crystal  symmetry  system  method  remark  result
M-type gadolinium tantalate  -  Ru_Ta defect, 1 out of 4  GGA-PBEsol  -  net spin magnetic moment per cell 31 Bohr magnetons; maximum local spin moment 6.886 Bohr magnetons
SrSnGeO5  C2/c  neutral V_Sn defect, calculated in a cell of 32 atoms  r²SCAN  -  net spin magnetic moment per cell 4 Bohr magnetons; maximum local spin moment 0.965 Bohr magnetons
Zn3Al2O6  R3m  neutral Al_i defect, calculated in a cell of 44 atoms  r²SCAN  -  net spin magnetic moment per cell 1 Bohr magnetons; maximum local spin moment 0.086 Bohr magnetons
CuRhF6  P-31c  neutral Cu vacancy, 48-atom cell  HSE  -  net spin magnetic moment per cell 13 Bohr magnetons
SrPuO4  R-3m  neutral Pu-on-Sr antisite, 24-atom cell  LDA+U  -  net spin magnetic moment per cell 14 Bohr magnetons; maximum local spin moment 3.236 Bohr magnetons
RbNa2AuO2  Pnnm  Pb_Na defect, 1 out of 16  AM05  -  net spin magnetic moment per cell 0.999 Bohr magnetons; maximum local spin moment 0.192 Bohr magnetons
SrNi2V2O8  R-3  F_O defect (4-fold site), 1 out of 32  r2SCAN+rVV10  -  net spin magnetic moment per cell 1 Bohr magnetons; maximum local spin moment 1.618 Bohr magnetons
Ba2BiNbO6  R3  neutral Nb_i defect, calculated in a cell of 30 atoms  DFT-LDA  doubtful  net spin magnetic moment per cell 0.111 Bohr magnetons; maximum local spin moment 0.055 Bohr magnetons
BaSrTiS4  P2_1/m  Y_Sr defect, 1 out of 4  r²SCAN  -  net spin magnetic moment per cell 0.997 Bohr magnetons; maximum local spin moment 0.375 Bohr magnetons
Cr2Si2O7  C2/m  Zn_Cr defect, 1 out of 6  r²SCAN  not the ground state  net spin magnetic moment per cell 14 Bohr magnetons; maximum local spin moment 2.534 Bohr magnetons
cubic magnesium peroxide  -  In_Mg defect, 6.25% In-doped  MS1  -  net spin magnetic moment per cell 1 Bohr magnetons; maximum local spin moment 0.422 Bohr magnetons
lithium tetracyanoborate  P-43m  Si_B defect, 1 out of 4  optB88-vdW  -  net spin magnetic moment per cell 0.994 Bohr magnetons; maximum local spin moment 0.065 Bohr magnetons
HfPt3S8  C2/m  Al_Pt defect (site 2 of 2), 1 out of 9  rVV10  doubtful  net spin magnetic moment per cell 0.087 Bohr magnetons; maximum local spin moment 0.016 Bohr magnetons
Ba2OsHO6  Cm  neutral V_O defect (site 4 of 5), calculated in a cell of 30 atoms  r²SCAN  not the ground state  net spin magnetic moment per cell 5 Bohr magnetons
magnetite (ferrosoferric oxide)  Fd-3m  P_O defect, 12.5% P-doped  HSE12  -  net spin magnetic moment per cell 17 Bohr magnetons; maximum local spin moment 4.163 Bohr magnetons
SrRuIrO6  P312  neutral Sr interstitial, 27-atom cell  DFT-LDA  doubtful: the moment doesn't fit the electron count, so bands are partly filled on this k-mesh  net spin magnetic moment per cell 4.742 Bohr magnetons; maximum local spin moment 0.946 Bohr magnetons
ordered Ga0.4Al0.6N  Imm2  Cd_Al defect (site 2 of 2), 1 out of 15  r2SCAN+rVV10  -  net spin magnetic moment per cell 1 Bohr magnetons; maximum local spin moment 0.148 Bohr magnetons
AgNCO  R-3  B_N defect, 1 out of 12  GGA-PBEsol  doubtful: the cell isn't fully relaxed  net spin magnetic moment per cell 2 Bohr magnetons; maximum local spin moment 0.468 Bohr magnetons
Rb2KOCl  Cmcm  neutral V_Rb defect, calculated in a cell of 30 atoms  r2SCAN+rVV10  -  net spin magnetic moment per cell 1 Bohr magnetons; maximum local spin moment 0.315 Bohr magnetons
KNaPtTe2  Cmc2_1  Cl_Te defect (7-fold site), 1 out of 12  GGA-PBEsol  -  net spin magnetic moment per cell 0.994 Bohr magnetons; maximum local spin moment 0.168 Bohr magnetons
Rb2PdH6  Fm-3m  Ba_Rb defect, 1 out of 8  HSE  doubtful  net spin magnetic moment per cell 0.250 Bohr magnetons; maximum local spin moment 0.013 Bohr magnetons
wurtzite MgSe  P63mc  Ir substituting for Mg, 6.25% Ir  mBJ  -  net spin magnetic moment per cell 3 Bohr magnetons; maximum local spin moment 1.946 Bohr magnetons
MgSb2F8  -  neutral V_F defect (site 3 of 3) in a sheet, calculated in a cell of 33 atoms  r²SCAN  -  net spin magnetic moment per cell 1 Bohr magnetons; maximum local spin moment 0.114 Bohr magnetons
cubic barium tin oxide  -  Gd_Ba defect, 25% Gd-doped  PBEsol+SOC  doubtful  net spin magnetic moment per cell 6.798 Bohr magnetons; maximum local spin moment 6.697 Bohr magnetons; largest orbital moment magnitude on any atom 0.128 Bohr magnetons
cubic BAs  F-43m  Fe substituting for B, 1 in 27  r²SCAN  -  net spin magnetic moment per cell 1 Bohr magnetons; maximum local spin moment 1.332 Bohr magnetons
orthorhombic lanthanum gallate  -  Se_Ga defect, 1 out of 8  r²SCAN  -  net spin magnetic moment per cell 1 Bohr magnetons; maximum local spin moment 0.318 Bohr magnetons
chalcopyrite zinc tin phosphide  I-42d  Ti_Zn defect, 1 out of 8  r²SCAN  -  net spin magnetic moment per cell 2 Bohr magnetons; maximum local spin moment 1.247 Bohr magnetons
Ta6NbVC4  P3m1  neutral v_C defect (site 2 of 4), calculated in a cell of 48 atoms  GGA-PBEsol  doubtful: the moment doesn't fit the electron count, so bands are partly filled on this k-mesh  net spin magnetic moment per cell 1.464 Bohr magnetons; maximum local spin moment 0.249 Bohr magnetons
ilmenite-type ZnTiO3  R-3  Na substituting for Ti, 1 in 8  r2SCAN+D3(BJ)  -  net spin magnetic moment per cell 3 Bohr magnetons; maximum local spin moment 0.479 Bohr magnetons
Cu6SnWSe8  I-4m2  Zn_Cu defect, 1 out of 12  GGA-PBEsol  doubtful: the moment doesn't fit the electron count, so bands are partly filled on this k-mesh  net spin magnetic moment per cell 0.701 Bohr magnetons; maximum local spin moment 0.306 Bohr magnetons
ordered Mg0.5Hg0.5O  R-3m  Bi_Hg defect, 1 out of 13  r2SCAN+rVV10  -  net spin magnetic moment per cell 1 Bohr magnetons; maximum local spin moment 0.089 Bohr magnetons
hexagonal InGaO3  P63/mmc  Co substituting for Ga, 1 in 8  GGA-PBEsol  -  net spin magnetic moment per cell 4 Bohr magnetons; maximum local spin moment 2.810 Bohr magnetons